Calculated properties

Hf2N2S (Immm), interstitial Hf by DFT-HSE06 (remark: further charges may be stable) => (4+/3+) transition level above the valence band 0.96 eV, (4+/3+) transition level below the conduction band 2.24 eV, (3+/2+) triple donor level above the valence band 1.32 eV, (3+/2+) triple donor level below the conduction band 1.88 eV, (2+/1+) double donor level above the valence band 2.31 eV, (2+/1+) double donor level below the conduction band 0.90 eV